First-principles data

compound; symmetry; method; remark; E_mix (ref. Ta6Nb and V6Nb, both R-3) [meV atom⁻¹]
Ta3V3Nb; R-3, #148; r2SCAN+SOC; doubtful: it includes the strain energy of another functional's geometry; 9.977
Ta9V3Nb2; P1, #1; DFT-LDA; doubtful: it includes the strain energy of another functional's geometry; 30.25